Calculated properties

1. CaTi2Ga4 (I4/mmm): PET-OMat-S (machine-learned potential) bulk modulus 76 GPa